Computed values

HF-modified H:Si0.5Ge0.5(100)-(2×1) (2.4 added HF/nm², originally one H per dimer atom), recoil ejection of H from the surface, kick along the outward normal to the H atom, which has 1 H-Ge bond to the surface and lies 1.66 Å below the highest atom, 1.22 nm² cell at 0 K, one trajectory after a recoil of 3.349 eV
functional: r2SCAN molecular dynamics
local moment μ_H (within atomic spheres, t = 2.25 fs): 0.00 μB
local moment μ_H (within atomic spheres, t = 5.24 fs): 0.00 μB
local moment μ_H (within atomic spheres, t = 9.71 fs): 0.33 μB
local moment μ_H (within atomic spheres, t = 16.05 fs): 0.36 μB
local moment μ_H (within atomic spheres, t = 24.2 fs): 0.38 μB

amorphous SiO2 with 2.1 OSiMe3 and 2.1 OH groups per nm², recoil ejection of H from the surface, kick along the outward normal to the H atom, which has 1 H-O bond to the surface and lies 3.80 Å below the highest atom, 1.45 nm² cell at 0 K, one trajectory after a recoil of 8.55 eV
functional: r2SCAN molecular dynamics
remark: a learned potential made the glass
local moment μ_H (within atomic spheres, t = 1.36 fs): 0.00 μB
local moment μ_H (within atomic spheres, t = 2.89 fs): 0.00 μB
local moment μ_H (within atomic spheres, t = 4.75 fs): 0.00 μB
local moment μ_H (within atomic spheres, t = 6.94 fs): 0.20 μB
local moment μ_H (within atomic spheres, t = 9.31 fs): 0.18 μB
local moment μ_H (within atomic spheres, t = 12.18 fs): 0.16 μB